Calculated properties

r2SCAN+rVV10//rev-vdW-DF2 gives HCHO adsorbed on Ru(0001) precovered with 1.9 chd per nm² (1.59 nm² cell, chd: 1,3-cyclohexadiene) (remark: the same calculation in rev-vdW-DF2 missed its lab check on clean surfaces) an adsorption energy (negative if bound) of -1.56 eV.
rev-vdW-DF2//r2SCAN+rVV10 predicts that W(CO)6 adsorbed on hydroxylated monoclinic HfO2(001), with 7.6 bridging OH per nm² (coverage 0.95 per nm², intact) (remark: not checked against measurements) has an adsorption energy (negative if bound) of -0.54 eV.
HSE06-D3//r2SCAN+rVV10 predicts that CO on the fluorinated (0001) surface of wurtzite ZnO, bridging F density 5.6 nm⁻² (molecular adsorbate, areal density 0.92 nm⁻²) (remark: not checked against measurements; the slab has an unscreened polarization field) has an adsorption energy (negative if bound) of -0.43 eV.
rev-vdW-DF2 gives Cl* on Si-terminated NbSi$_{2}$(10-12) with F preadsorbed at a coverage of 16.3 nm⁻² (simulation cell of 1.53 nm² in the surface plane) (remark: this method missed its lab check on clean surfaces; the surface itself rearranges; the layer has a lower arrangement that the search missed; may include a further rebuilding of the surface) an adsorption energy (negative if bound) of -2.76 eV.
RPBE-D3//r2SCAN+rVV10 predicts that BCl$_{3}$ adsorbed on AlN(0001) with 3/4 ML F (three F per four top Al atoms) (molecular adsorbate, areal density 1.00 nm⁻²) (remark: not checked against measurements; the slab has an unscreened polarization field; a bond of the surface opens) has an adsorption energy (negative if bound) of -1.70 eV.
ωB97M-V//r2SCAN+rVV10 gives SF6 adsorbed on fluorinated rutile SnO2(110), with 4.7 terminal F and 4.7 bridging F per nm² (coverage 0.78 per nm², intact) (remark: not checked against measurements; depends on the slab's thickness) an adsorption energy (negative if bound) of -0.30 eV.
r2SCAN+rVV10//rev-vdW-DF2 predicts that adsorbed Co(CH$_{2}$CHCH$_{2}$)(CO)$_{3}$ on CoSi(100) (mixed Co/Si termination, H precoverage 15.4 nm⁻²) (simulation cell of 1.56 nm² in the surface plane) (remark: the same calculation in rev-vdW-DF2 missed its lab check on clean surfaces; an adsorbed state may be short-lived; the slab's lower magnetic state isn't used) has an adsorption energy (negative if bound) of -0.99 eV.
r2SCAN+rVV10 gives Hf(NMe2)4 adsorbed on Ge(110), with one H on each top Ge atom (molecular adsorbate, areal density 0.74 nm⁻²) (remark: not checked against measurements) an adsorption energy (negative if bound) of -0.58 eV.
HSE06-D3//r2SCAN+rVV10 gives SiMe3(NMe2) adsorbed on diamond(111), with one H on each top C atom (molecular adsorbate, areal density 1.14 nm⁻²) (remark: not checked against measurements) an adsorption energy (negative if bound) of -0.54 eV.
r2SCAN+rVV10 predicts that hexafluoroacetylacetone (enol) adsorbed on Si(110), with one H on each top Si atom (molecular adsorbate, areal density 0.80 nm⁻²) (remark: not checked against measurements; at best metastable, as a reacted form is lower in r2SCAN+rVV10) has an adsorption energy (negative if bound) of -0.46 eV.
r2SCAN+rVV10 gives GaEt3 adsorbed on bare GaAs(110) (molecular adsorbate, areal density 0.74 nm⁻²) (remark: this method missed its lab check; at best metastable, as a reacted form is lower in r2SCAN+rVV10) an adsorption energy (negative if bound) of -1.30 eV.
HSE06-D3//r2SCAN+rVV10 gives WOCl$_{4}$ adsorbed at the bare (-111) face of monoclinic ZrO$_{2}$ (molecular adsorbate, areal density 0.75 nm⁻²) (remark: not checked against measurements; partly dissociated, with a bond stretched by over 18%) an adsorption energy (negative if bound) of -3.43 eV.
RPBE-D3//r2SCAN+rVV10 predicts that MeOH adsorbed on hydroxylated α-Al2O3(0001), with 5.1 terminal OH and 5.1 bridging OH per nm² (coverage 0.73 per nm², intact) (remark: not checked against measurements; a bond of the surface opens) has an adsorption energy (negative if bound) of -0.87 eV.
rev-vdW-DF2//r2SCAN+rVV10 predicts that EtOH adsorbed on 4H-SiC(000-1), with one H on each top C atom (molecular adsorbate, areal density 1.02 nm⁻²) (remark: not checked against measurements) has an adsorption energy (negative if bound) of -0.26 eV.
HSE06-D3//r2SCAN+rVV10 gives Ti(NMe2)4 adsorbed on bare GaN(10-10) (molecular adsorbate, areal density 1.01 nm⁻²) (remark: not checked against measurements; partly dissociated, with a bond stretched by over 18%) an adsorption energy (negative if bound) of -4.29 eV.
RPBE//rev-vdW-DF2 gives SiH3CH3 adsorbed on Si-terminated tetragonal MoSi2(112) precovered with 5.6 I per nm² (1.24 nm² cell) (remark: the same calculation in rev-vdW-DF2 missed its lab check on clean surfaces; the surface itself rearranges; the search may have missed a lower arrangement of the layer) an adsorption energy (negative if bound) of 0.27 eV and a change in adsorption energy from the clean surface (positive if weaker) of 0.13 eV.
rev-vdW-DF2 predicts that H$_{2}$O$_{2}$* on Mo(110) at an EtCp precoverage of 2.3 nm⁻² (simulation cell of 1.75 nm² in the surface plane) (remark: this method missed its lab check on clean surfaces; an adsorbed state may be short-lived) has an adsorption energy (negative if bound) of -0.51 eV.
r2SCAN+rVV10//rev-vdW-DF2 gives SiF$_{3}$N(CH$_{3}$)$_{2}$ on the mixed cobalt/silicon-terminated CoSi$_{2}$ (110) surface (remark: the same calculation in rev-vdW-DF2 missed its lab check) an adsorption energy (negative if bound) of -0.74 eV and a formation energy (against CH4(g), NH3(g), SiH4(g), HF(g) and H2(g)) of -3.40 eV.
RPBE//rev-vdW-DF2 predicts that CH$_{3}$ on Al/Ir-terminated IrAl(110) in the presence of preadsorbed iridium (15.6 × 10¹⁴ atoms/cm²) (simulation cell of 1.02 nm² in the surface plane) (remark: the same calculation in rev-vdW-DF2 missed its lab check on clean surfaces; an adsorbed state may be short-lived) has an adsorption energy (negative if bound) of -2.00 eV and a change in adsorption energy from the clean surface (positive if weaker) of -0.43 eV.
r2SCAN+rVV10//rev-vdW-DF2 gives adsorbed Al(CH$_{3}$)$_{2}$Cl on the aluminum-terminated (110) surface of Al$_{3}$Ti already bearing 3.6 N(CH$_{3}$)$_{2}$ per square nanometer (simulation cell of 1.4 nm² in the surface plane) (remark: the same calculation in rev-vdW-DF2 missed its lab check on clean surfaces; an adsorbed state may be short-lived) an adsorption energy (negative if bound) of -0.59 eV.
r2SCAN+rVV10//rev-vdW-DF2 gives Al(CH3COCHCOCH3)I2 on the Al-terminated (10-11) facet of Ni$_{2}$Al$_{3}$ (acac: acetylacetonate) (remark: the same calculation in rev-vdW-DF2 missed its lab check; some starts fell apart, so it may be short-lived) an adsorption energy (negative if bound) of -3.10 eV and a formation energy (against Al(s), CH4(g), H2O(g), HI(g) and H2(g)) of -1.23 eV.
optB88-vdW//rev-vdW-DF2 gives a SiCl$_{4}$ adsorbate on Si-terminated Mo$_{3}$Si(110) bearing 16.3 O atoms nm⁻² (simulation cell of 1.35 nm² in the surface plane) (remark: the same calculation in rev-vdW-DF2 missed its lab check on clean surfaces; the surface itself rearranges; the layer rearranges into a lower form than its reference; the search may have missed a lower arrangement of the layer; may include a further rebuilding of the surface) an adsorption energy (negative if bound) of -0.58 eV and a change in adsorption energy from the clean surface (positive if weaker) of -0.04 eV.
optB88-vdW//rev-vdW-DF2 predicts that Al(N(CH$_{3}$)$_{2}$)2Cl adsorbed on the Al/Ru-terminated RuAl(110) surface (remark: the same calculation in rev-vdW-DF2 missed its lab check) has an adsorption energy (negative if bound) of -2.98 eV and a formation energy (against Al(s), CH4(g), NH3(g), HCl(g) and H2(g)) of -1.12 eV.
optB88-vdW//rev-vdW-DF2 gives SiH$_{3}$Cl adsorbed at Ni/Si-terminated NiSi(111) with 1.9 nm⁻² of pre-adsorbed dmap (1.54 nm² cell, dmap: 1-dimethylamino-2-propoxide) (remark: the same calculation in rev-vdW-DF2 missed its lab check on clean surfaces; the layer has a lower arrangement that the search missed) an adsorption energy (negative if bound) of -0.70 eV.
r2SCAN+rVV10 predicts that B$_{2}$H$_{6}$ adsorption on fluorinated bixbyite In$_{2}$O$_{3}$(111), bridging F coverage 3.4 nm⁻² (molecular adsorbate, areal density 0.56 nm⁻²) (remark: not checked against measurements; at best metastable, as a reacted form is lower in r2SCAN+rVV10) has an adsorption energy (negative if bound) of -0.57 eV.
RPBE//rev-vdW-DF2 predicts that Ni(tmeda)Cl2 adsorbed on Al/Ni-terminated NiAl(110) precovered with 11.0 H per nm² (1.64 nm² cell, tmeda: tetramethylethylenediamine) (remark: the same calculation in rev-vdW-DF2 missed its lab check on clean surfaces; may be bound too weakly, as this method favours another spin) has an adsorption energy (negative if bound) of -0.13 eV and a change in adsorption energy from the clean surface (positive if weaker) of -0.05 eV.
r2SCAN+rVV10//rev-vdW-DF2 predicts that Rh(CH2CHCH2)3 adsorbed on Rh(111) precovered with 3.8 I per nm² (1.57 nm² cell) (remark: the same calculation in rev-vdW-DF2 missed its lab check on clean surfaces; the slab's lower magnetic state isn't used) has an adsorption energy (negative if bound) of -1.48 eV.
r2SCAN+rVV10//rev-vdW-DF2 predicts that cyclo[CH2CH2CH2CH2CH2CH2CH2CH2] adsorbed on Ir(100) (remark: the same calculation in rev-vdW-DF2 missed its lab check) has an adsorption energy (negative if bound) of -1.10 eV and a formation energy (against CH4(g) and H2(g)) of 5.09 eV.
optB88-vdW//rev-vdW-DF2 predicts that H$_{2}$ adsorbed on Si-terminated PtSi(011) (axes b < a < c) with 5.1 H per nm² adsorbed beforehand (simulation cell of 1.58 nm² in the surface plane) (remark: the same calculation in rev-vdW-DF2 missed its lab check on clean surfaces) has an adsorption energy (negative if bound) of -0.08 eV.
rev-vdW-DF2//r2SCAN+rVV10 gives SiMe3Cl adsorbed on bare β-Si3N4(10-10) (molecular adsorbate, areal density 0.76 nm⁻²) (remark: not checked against measurements; at best metastable, as a reacted form is lower in r2SCAN+rVV10) an adsorption energy (negative if bound) of -1.38 eV.
rev-vdW-DF2 predicts that atomic I surface species on the Si-terminated (110) face of Mo$_{5}$Si$_{3}$ (remark: this method missed its lab check) has an adsorption energy (negative if bound) of -3.10 eV and a formation energy (against HI(g) and H2(g)) of -1.97 eV.
RPBE-D3//r2SCAN+rVV10 gives ZrCl$_{4}$ on alpha-cristobalite SiO$_{2}$(101) bearing 4.9 surface NH$_{2}$ groups per nm² (molecular adsorbate, areal density 0.61 nm⁻²) (remark: not checked against measurements; the surface is metastable, as it has a lower form) an adsorption energy (negative if bound) of -1.36 eV.